First-principles data

According to HSE06, Al adatom on a freestanding h-BN monolayer (remark: such sites, shapes and spins missed their lab check) has a net magnetic moment from spin at q = +1 of 0.0 μB, a nearest-neighbor Al–N distance in charge state +1 of 2.56 Å, a Bader charge of the Al atom in charge state +1 of 0.89 e, a net magnetic moment from spin at q = 0 of 1 μB, a nearest-neighbor Al–N distance in charge state 0 of 2.85 Å and a Bader charge of the Al atom in charge state 0 of 0.08 e.

According to HSE06, Pt substitutional at the S site of freestanding single-layer 2H-MoS2 (remark: such sites, shapes and spins missed their lab check) has a net magnetic moment from spin at q = +1 of 1 μB, a nearest-neighbor Pt–Mo distance in charge state +1 of 2.58 Å, a Bader charge of the Pt atom in charge state +1 of -0.36 e, a net magnetic moment from spin at q = 0 of 0.0 μB, a nearest-neighbor Pt–Mo distance in charge state 0 of 2.62 Å and a Bader charge of the Pt atom in charge state 0 of -0.39 e.

According to HSE06, interstitial H near the Si4O5N2/Si(001) interface (distance to interface 2 = 1.9 Å, in a-Si4O5N2, CN(N) = 1 at q = +1, CN(Si) = 1 at q = -1) (remark: one site in one model) has a total spin moment in charge state 0 of 1 μB, a H–Si bond length, the shortest bond of the H atom, in charge state 0 of 1.455 Å, an IAO charge of the H atom, charge state 0 of -0.13 e and a Hirshfeld spin moment of the Si atom carrying the most spin, charge state 0 of 0.50 μB.

At the HSE06 level, O vacancy with added N near the amorphous Al2O3/amorphous InGaZn4O7 interface (distance from interface 2 into the amorphous Al2O3: 0.4 Å) (remark: one site in one model) shows a total spin moment in charge state +1 of 0.00 μB, a N–O bond length, the shortest bond of the N atom, in charge state +1 of 1.516 Å and an IAO charge of the N atom, charge state +1 of -0.64 e.

At the HSE06 level, an O vacancy decorated with NH near the interface of amorphous Al2O3 on amorphous In3GaZn2O8 (distance from interface 1 into the amorphous In3GaZn2O8: 0.4 Å) (remark: one site in one model) shows a total spin moment in charge state 0 of 0.00 μB.

At the HSE06 level, a Si dangling bond (backed by three C) with N in place of the Si near the interface of Al2O3 on 4H-SiC(0001) (0.9 Å from the Al2O3/4H-SiC(0001) Si-face interface (interface 1), on the 4H-SiC side) (remark: one site in one model) shows a total spin moment in charge state +2 of 0.00 μB, a N–C bond length, the shortest bond of the N atom, in charge state +2 of 1.429 Å and an IAO charge of the N atom, charge state +2 of 0.11 e.

At the HSE06 level, an oxygen vacancy close to the interface between amorphous Al2O3 and (-201) β-Ga2O3 (layer: amorphous Al2O3, distance from interface 2: 2.6 Å, bonded atoms: 3 Al) (remark: one site in one model) shows a total spin moment in charge state +1 of 1 μB, a d(Al–Al), shortest across the vacancy in the +1 charge state of 2.85 Å and a Hirshfeld spin moment of the Al atom carrying the most spin, charge state +1 of 0.27 μB.

At the HSE06 level, a Si dangling bond (backed by three N) near the interface of SiO2 on Si3N4 (model 2) (2.4 Å into the amorphous Si3N4 from interface 2) (remark: one site in one model) shows a total spin moment in charge state +1 of 0.00 μB, a Si–N bond length, the shortest bond of the Si atom, in charge state +1 of 1.687 Å and an IAO charge of the Si atom, charge state +1 of 1.52 e.

According to HSE06, a Si dangling bond (backed by three Si) with As in place of the Si near the interface of SiO2 on Si0.75Ge0.25(001) strained to Si (depth in Si0.75Ge0.25 = 0.8 Å, relative to interface 2) (remark: one site in one model) has a total spin moment in charge state 0 of 0.00 μB, an As–Si bond length, the shortest bond of the As atom, in charge state 0 of 2.42 Å and an IAO charge of the As atom, charge state 0 of -0.16 e.

According to HSE06, an O vacancy near the interface of orthorhombic Hf0.5Zr0.5O2(100) on amorphous SiO2 (1.8 Å into the orthorhombic Hf0.5Zr0.5O2 from interface 2, at a site bonded to 1 Hf + 2 Zr) (remark: one site in one model) has a total spin moment in charge state +1 of 1 μB, a d(Zr–Zr), shortest across the vacancy in the +1 charge state of 3.46 Å and a Hirshfeld spin moment of the Zr atom carrying the most spin, charge state +1 of 0.28 μB.

At the HSE06 level, a near-interface hydrogen interstitial in SiO2/4H-SiC(1-100) (2.0 Å into the 4H-SiC from interface 1, bonded to 1 C + 1 Si at charge +1, bonded to 1 C at charge -1) (remark: one site in one model) shows a total spin moment in charge state -1 of 0.00 μB, a H–C bond length, the shortest bond of the H atom, in charge state -1 of 1.105 Å and an IAO charge of the H atom, charge state -1 of 0.13 e.

According to HSE06, Ag on Se's site in free-standing monolayer 2H-MoSe2 (remark: such sites, shapes and spins missed their lab check) has a net magnetic moment from spin at q = -1 of 2 μB, a nearest-neighbor Ag–Mo distance in charge state -1 of 2.84 Å and a Bader charge of the Ag atom in charge state -1 of 0.06 e.

At the HSE06 level, O vacancy in the vicinity of the a-InGaZnO4/a-SiO2 interface (model no. 2) (interface 1, depth 1.2 Å into a-InGaZnO4, CN(In) = 1, CN(Zn) = 2) (remark: one site in one model) shows a total spin moment in charge state 0 of 0.00 μB and a d(Zn–Zn), shortest across the vacancy in the 0 charge state of 2.64 Å.

According to HSE06, an As dangling bond (backed by one As, one Ga and one In) with added Cl near the interface of Al2O3 on As-terminated In0.5Ga0.5As(001) (top interface Al2O3/In0.5Ga0.5As(001) with As termination, no. 1, 0.9 Å on the In0.5Ga0.5As side) (remark: one site in one model; the passivant doesn't stay bonded at the defect; the defect moves or rebonds away from this site) has a total spin moment in charge state -1 of 1 μB, a Cl–Al bond length, the shortest bond of the Cl atom, in charge state -1 of 2.287 Å, an IAO charge of the Cl atom, charge state -1 of -0.20 e and a Hirshfeld spin moment of the As atom carrying the most spin, charge state -1 of 0.69 μB.

According to r2SCAN+rVV10, one Kr atom on free-standing monolayer h-BN with a ten-atom hole (two fused rings) whose 8 rim atoms each carry one H (the relaxed defect's two sides differ, and one is called the upper, in its physisorption well on the upper side) has a total spin moment Ms of 0.00 μB.

At the HSE06 level, hydrogen interstitial close to the amorphous HfO2/amorphous InGa3Zn2O8 interface (0.2 Å from interface 1 in a-InGa3Zn2O8, bonded to 1 O for q = +1 and to 1 Hf + 1 Zn for q = -1) (remark: one site in one model) shows a total spin moment in charge state 0 of 1 μB, a H–Zn bond length, the shortest bond of the H atom, in charge state 0 of 1.862 Å, an IAO charge of the H atom, charge state 0 of -0.05 e and a Hirshfeld spin moment of the H atom carrying the most spin, charge state 0 of 0.52 μB.